Calculated properties

HSE06 ΔSCF on r2SCAN geometries gives Y on Mg's site in MgO [Fm-3m] (charge +1, atom: Mg with 6 O at 2.05 to 2.16 Å, 3.1 Å from the defect) (remark: such values missed their lab check, which had only other elements; the frozen core may make Mg's shifts 10 to 20% too large) a core-level Mg 2p binding-energy shift (relative to the perfect crystal) of 0.50 eV.